First-principles data

ordered Si$_{0.5}$Ge$_{0.5}$ (space group Cm, No. 8), (010)-oriented surface, hydrogen-terminated film, 3.9 Å thick by DFT-r2SCAN → calculated band gap 2.30 eV [measured: Si0.5Ge0.5 (alloy, amorphous): optical gap = 1.45 eV (film, hydrogenated a-Si,Ge:H, about 50 at.% Ge, glow discharge, Tauc plot)]
Ta$_2$WMoO$_{11}$ (space group R3m, No. 160), 2D form, layer count 2 by rVV10 → calculated band gap 2.72 eV
ordered Sc$_{0.2}$In$_{0.6}$Al$_{0.2}$N (space group Imm2, No. 44) by DFT-HSE06 → calculated band gap 1.52 eV
BaIr$_4$Si$_4$ (space group I4/m, No. 87), (001)-oriented surface, t$_{film}$ = 8.2 Å by vdW-DF3-opt2 → calculated band gap 0.00 eV